DFT results

## Sc4InAl2N7 in R-3m, no. 166
DFT (PBEsol) results
average volume per atom: 11 Å3/atom

## Li4CuBr5 in R3m, no. 160
PET-MAD-S 1.6 (machine-learned potential) results
average volume per atom: 24 Å3/atom